{"compound": "interstitial Cl in a stack of a-SiO₂ between Mo(110) electrodes, O-enriched by 1.8 per nm²", "system": "separation of 1.9 Å from the electrode's top atomic plane facing interface 1, areal concentration 8.9×10¹³ cm⁻²", "method": "LAK", "remark": "one site in one model; only its sign was checked against measurements", "change in electron barrier height, ΔΦ_B,n (positive = higher EWF) [eV]": 0.04}
{"compound": "clean molybdenum (110) surface", "system": "reaction Mo(CO)6 → Mo(CO)5* + CO* at a full inhibitor layer of butylamine (bound by BuNH2 → C4H10N* + ½ H2; 5.9 per nm²), 1.54 nm² slab cell, gas phase at 10 Pa", "method": "transition-state theory on optB88-vdW//r2SCAN+rVV10", "remark": "not checked against measurements; from a constrained structure, not a true saddle; the final products' energy is unknown; the inhibitors move aside, over an unknown barrier; the top may be a constrained point on the way into the layer; with estimated vibrations", "log₁₀ of the net reaction rate per surface site (s⁻¹) at 150 °C, side reactions ignored": -41.5, "log₁₀ of the net reaction rate per surface site (s⁻¹) at 250 °C, side reactions ignored": -34.2, "log₁₀ of the net reaction rate per surface site (s⁻¹) at 350 °C, side reactions ignored": -29.2}
{"compound": "gas-phase reaction CH3CH(CH3)NH2 → CH3CHCH2 + NH3", "method": "ωB97M-V//PBE0-D3(BJ)", "remark": "not checked against measurements", "reaction enthalpy at 298 K [kJ mol⁻¹]": 62.7}
{"compound": "gaseous MoOFCl", "system": "name: chlorofluorooxomolybdenum", "method": "ωB97X-D3(BJ)", "F Hirshfeld spin population": 0.07, "Cl Hirshfeld spin population": 0.11}
{"compound": "reaction Me-amd* → CH3NC(CH3)NCH2* + H* on Ni(111)", "system": "Me-amd: N,N'-dimethylacetamidinate", "method": "optB88-vdW//rev-vdW-DF2", "remark": "the same calculation in rev-vdW-DF2 missed its lab check", "reaction barrier measured from the adsorbed reactant [eV]": 0.65}
{"compound": "ZrSiO₄ (zirconium silicate)", "space_group": "I4₁/amd", "system": "Ir substitutional on Zr", "method": "HSE06", "nearest-neighbour Ir–O distance, charge state -1 [angstrom]": 2.01, "distance of the Ir atom from the lattice site, charge -1 [angstrom]": 0.48, "nearest-neighbour Ir–O distance, charge state -2 [angstrom]": 2.09, "distance of the Ir atom from the lattice site, charge -2 [angstrom]": 0.46, "nearest-neighbour Ir–O distance, charge state -3 [angstrom]": 2.07, "distance of the Ir atom from the lattice site, charge -3 [angstrom]": 0.73}
{"compound": "gaseous ZrCpF3", "system": "name: (cyclopentadienyl)trifluorozirconium", "method": "ωB97X-D3(BJ)", "ZPE [eV]": 2.487}
{"compound": "gas-phase reaction CH3NCH2 → CH2N + CH3", "method": "r2SCAN-D4//PBE0-D3(BJ)", "reaction enthalpy at 298 K [kJ mol⁻¹]": 273.8}
{"compound": "N_O defect in a-Ga-Zn-O (Ga/Zn = 1/5)", "system": "charge +1, as N bonded to an O, with O bonded to Zn at 1.93 Å, Zn at 2.03 Å, and N bonded to Zn at 1.93 Å, Zn at 1.94 Å, Zn at 2.01 Å", "method": "r2SCAN", "remark": "a learned potential made the glass; the holes would rather be in the valence band", "oxygen–nitrogen bond length [angstrom]": 1.527, "highest harmonic wavenumber of the defect with the host atoms frozen [cm-1]": 775, "net charge on that O (Bader partitioning) [e]": -0.89, "net charge on that N (Bader partitioning) [e]": -0.88}
{"compound": "P42/nmc tetragonal HfO₂ containing 3.12% silicon and 3.12% titanium on the metal sites", "system": "unstressed, disorder represented by a single Hf₃₀SiTiO₆₄ quasirandom cell", "method": "HSE06", "remark": "not checked against measurements; the tetragonal cell is distorted, and is tetragonal only on average", "computed band gap (counting any defect levels) [eV]": 5.2}
{"compound": "CoSi₂ (cobalt disilicide)", "space_group": "Fm3̄m", "system": "C1 (fluorite) structure, balanced biaxial tensile strain in (100), out-of-plane lattice spacing relaxed", "method": "RPBE", "average biaxial true stress at 0.8% equibiaxial strain [GPa]": 1.53, "average biaxial true stress at 2% equibiaxial strain [GPa]": 3.88, "average biaxial true stress at 4% equibiaxial strain [GPa]": 7.85, "average biaxial true stress at 6% equibiaxial strain [GPa]": 11.7, "average biaxial true stress at 8% equibiaxial strain [GPa]": 15.2, "average biaxial true stress at 10% equibiaxial strain [GPa]": 18.3}
{"compound": "PbSe (lead selenide)", "space_group": "Fm3̄m", "system": "(111) coherent twin boundary with an anion twin plane", "method": "r2SCAN", "remark": "not checked against measurements", "fault energy per unit area [mJ/m²]": 112}
{"compound": "polar orthorhombic ZrO₂ (space group Pca2_1) with 6.25% of the cations replaced by La and 6.25% by Nb", "system": "(001) film, +2% biaxial strain, Zr₂₈La₂Nb₂O₆₄ SQS cell, single domain, axis 1 = long axis, axis 3 ∥ P (fluorite reference)", "method": "r2SCAN+rVV10", "remark": "not checked against measurements", "elastic modulus C44 [GPa]": 74, "elastic modulus C55 [GPa]": 53, "elastic modulus C66 [GPa]": 85}
{"compound": "a-SiO₂ with OH coverage of 4.1 nm⁻²", "system": "N atom (in a molecule with no bond to the surface; bonded to 2 C and Si; accepting an H bond from O) of intact adsorbed SiH3(NiPr2), adsorbate coverage of 0.69 per nm²", "method": "HSE06 ΔSCF on r2SCAN+rVV10 geometries", "remark": "its lab check passed, but had no case like this; one small patch, and a learned potential made the glass; the surface is metastable, as it has a lower form; at best metastable, as a reacted form is lower", "N 1s BE (vs. E_vac of the adsorbate-free surface, one-point calibration to experiment) [eV]": 404.41}
{"compound": "gaseous Fe(C2Me2)(CO)3⁺", "system": "quartet, cation of: (2-butyne)tricarbonyliron", "method": "B2GP-PLYP-D3(BJ)//ωB97X-D3(BJ)", "remark": "a ground state's spin is unsure", "relative electronic energy of the doublet state (quartet = 0) [eV]": -0.02}
{"compound": "LaB₂C₂", "space_group": "P4/mbm", "system": "DFT-r2SCAN optimised crystal structure", "method": "LAK", "Fermi velocity averaged over the Fermi surface [×10⁵ m/s]": 7.91}
{"compound": "gaseous NbF5(C2H4)", "system": "name: (ethylene)pentafluoroniobium", "method": "ωB97X-D3(BJ)", "min. Nb-F distance (centre to ligand) [angstrom]": 1.827, "center-to-ligand d_max(Nb–F) [angstrom]": 1.863, "distance from the niobium centre to a ligand carbon atom [angstrom]": 2.869, "smallest C2H4-Nb-F angle [degrees]": 76, "largest C2H4-Nb-F angle [degrees]": 180, "smallest angle between two Nb–F bonds at the same Nb atom [degrees]": 88}
{"compound": "the aqueous equilibrium [MoO2(OH)2(H2O)] + C6H5NO2 ⇌ [MoO2(C6H4NO2)(OH)(H2O)] + H2O", "system": "ligand, in any protonation state: picolinate", "method": "ωB97M-V/C-PCM//B3LYP-D4 with no outer waters", "remark": "not checked against measurements, and ωB97M-V/SMD's mean absolute error on binding constants is 8.1 log units", "log10 equilibrium constant (25 °C)": 8.5}
{"compound": "adsorbed layer of H atoms on Al-terminated RuAl(100)", "system": "periodic surface cell of 1.07 square nanometres", "method": "optB88-vdW//rev-vdW-DF2", "remark": "not checked against measurements; lies above a mixture of thinner and denser layers in rev-vdW-DF2", "E_form per adsorbate (mean, 3.7 nm⁻², H₂(g) reference) [eV]": -0.18, "E_form per adsorbate (mean, 7.4 nm⁻², H₂(g) reference) [eV]": -0.19, "E_form per adsorbate (mean, 11.2 nm⁻², H₂(g) reference) [eV]": -0.19, "E_form per adsorbate (mean, 14.9 nm⁻², H₂(g) reference) [eV]": -0.20}
{"compound": "second transition state in the aqueous cleavage of the Ti-N bond of Ti(OOH)(OH)2-NHTi(OH)3 (a cluster model of titanium nitride in peroxide) by F⁻", "system": "3 further explicit waters, etchant at 1 mol/L, a path on which the metal first binds the new group; at this point: Ti-N breaks", "method": "B3LYP-D4/C-PCM", "length of the Ti–N bond to the leaving group [angstrom]": 3.011, "imaginary frequency (absolute value) [cm-1]": 58}
{"compound": "H-terminated Ge(100)-(2×1) (one H per dimer atom) vs. a-SiO₂ (4.1 OH/nm²)", "system": "initial uptake of Ge2H6 with no inhibitor, gas-phase precursor at a pressure of 10 Pa", "method": "transition-state theory on HSE06-D3(BJ)//r2SCAN+rVV10 (no better than guessing on published processes)", "remark": "r2SCAN+rVV10 missed its lab check on sticking probabilities; first steps on ideal surfaces, not a film's selectivity; one patch of a glass that a learned potential made; the slab has a lower form; this approach missed its lab check on selectivity; uptake on H-terminated Ge may be too low", "log10 of the ratio of the uptake rate on H-terminated Ge to that on SiO₂ at 400 °C": 0.4, "log10 of the ratio of the uptake rate on H-terminated Ge to that on SiO₂ at 500 °C": 0.4, "log10 of the ratio of the uptake rate on H-terminated Ge to that on SiO₂ at 600 °C": 0.4}
{"compound": "clean tungsten (110) surface", "system": "(diisopropylamino)silane adsorbed on a full inhibitor layer of butanethiol (bound by BuSH → C4H9* + S* + ½ H2; 2.7 per nm²), 1.48 nm² slab cell, gas phase at 10 Pa", "method": "transition-state theory on rev-vdW-DF2//r2SCAN+rVV10", "remark": "not checked against measurements; the inhibitors move aside, over an unknown barrier; with estimated vibrations", "log10 of the fractional coverage of physisorbed or chemisorbed intact molecules in equilibrium with the gas at 250 °C, not counting reactions": -3.0}
{"compound": "gaseous GeMe2(OH)2⁺", "system": "doublet, cation of: dihydroxydimethylgermane", "method": "ωB97X-D3(BJ)", "highest Hirshfeld spin density on any one methyl ligand": 0.64, "spin population of each hydroxido ligand (Hirshfeld)": 0.08}
{"compound": "the aqueous equilibrium [MoO4]²⁻ + C2H4O2 ⇌ [MoO3(C2H3O2)(OH)]²⁻", "system": "ligand, in any protonation state: acetate", "method": "r2SCAN-D4/SMD//B3LYP-D4 with no outer waters", "remark": "not checked against measurements, and ωB97M-V/SMD's mean absolute error on binding constants is 8.1 log units", "log10 equilibrium constant (25 °C)": -2.3}